First-principles data

Crystal & Theory & Hole effective mass (harmonic mean over directions) [m₀] & measured \\
\hline
8H-SiC & PBEsol & 0.621 & SiC (6H, P63mc): hole mass 1 m_e (single overall value) \\